formula & space group & method & formation enthalpy [eV atom⁻¹] & expt. \\
\hline
chalcopyrite AGSe & I-42d, no. 122 & r²SCAN+rVV10 & -0.5 & formation enthalpy -239.4 kJ/mol (298 K, EMF) \\
BiGe$_4$Te$_5$ & Immm, no. 71 & r²SCAN+rVV10 & 0.0 & - \\
YNi$_2$Ge$_2$ & I4/mmm, no. 139 & r²SCAN & -0.7 & - \\
Zr$_6$Pd$_7$Ga$_{16}$ & Fm-3m, no. 225 & r²SCAN & -0.6 & - \\